First-principles data

the Nb-Co-Ga compound Nb<sub>2</sub>Co<sub>2</sub>Ga in Immm was studied in r2SCAN meta-GGA, where its electric field gradient (EFG) V<sub>zz</sub> at niobium nuclei equals -2.35 ×10²¹ V/m², its asymmetry parameter η of the Nb EFG tensor equals 0.61, its magnitude of the Nb quadrupole coupling constant equals 18.2 MHz, its highest-frequency Nb NQR line equals 2.94 MHz, its electric field gradient (EFG) V<sub>zz</sub> at cobalt nuclei equals -3.07 ×10²¹ V/m² and its asymmetry parameter η of the Co EFG tensor equals 0.75.
C<sub>2</sub>H<sub>6</sub>N<sub>4</sub>O<sub>4</sub>PRb in Fdd2 was studied in r2SCAN+rVV10, where its electric field gradient (EFG) V<sub>zz</sub> at phosphorus nuclei equals -5.57 ×10²¹ V/m² and its asymmetry parameter η of the P EFG tensor equals 0.45.
the La-Pd-Zn-Al compound LaPd<sub>2</sub>ZnAl in I-4m2 was studied in r2SCAN meta-GGA, where its electric field gradient (EFG) V<sub>zz</sub> at aluminum nuclei equals -1.23 ×10²¹ V/m², its asymmetry parameter η of the Al EFG tensor equals 0.00, its magnitude of the Al quadrupole coupling constant equals 4.35 MHz and its highest-frequency Al NQR line equals 1.30 MHz.
Within r2SCAN meta-GGA, Ca2MgCu2 in Immm is found to have an electric field gradient (EFG) V<sub>zz</sub> at calcium nuclei of 0.79 ×10²¹ V/m², an asymmetry parameter η of the Ca EFG tensor of 0.02, a magnitude of the Ca quadrupole coupling constant of 0.782 MHz, a highest-frequency Ca NQR line of 0.168 MHz, an electric field gradient (EFG) V<sub>zz</sub> at magnesium nuclei of 1.65 ×10²¹ V/m² and an asymmetry parameter η of the Mg EFG tensor of 0.34.
Within r2SCAN meta-GGA, Rb3ThF7 in Cm is found to have an electric field gradient (EFG) V<sub>zz</sub> at thorium nuclei of 5.50 ×10²¹ V/m², an asymmetry parameter η of the Th EFG tensor of 0.25, a magnitude of the Th quadrupole coupling constant of 414 MHz and a highest-frequency Th NQR line of 123 MHz.
the manganese iridium germanide Mn<sub>2</sub>IrGe in P4/mmm was studied in r2SCAN meta-GGA, where its electric field gradient (EFG) V<sub>zz</sub> at manganese nuclei equals -4.51 ×10²¹ V/m², its asymmetry parameter η of the Mn EFG tensor equals 0.76, its magnitude of the Mn quadrupole coupling constant equals 36.0 MHz, its highest-frequency Mn NQR line equals 9.90 MHz, its electric field gradient (EFG) V<sub>zz</sub> at germanium nuclei equals -2.48 ×10²¹ V/m² and its asymmetry parameter η of the Ge EFG tensor equals 0.00.
Within r2SCAN meta-GGA, the silver chromium tin selenide AgCrSnSe<sub>4</sub> in Imma is found to have an electric field gradient (EFG) V<sub>zz</sub> at tin nuclei of -2.97 ×10²¹ V/m² and an asymmetry parameter η of the Sn EFG tensor of 0.26.
the yttrium iron boride Y<sub>2</sub>Fe<sub>3</sub>B<sub>6</sub> in Cmmm was studied in r2SCAN meta-GGA, where its electric field gradient (EFG) V<sub>zz</sub> at yttrium nuclei equals 4.31 ×10²¹ V/m² and its asymmetry parameter η of the Y EFG tensor equals 0.67.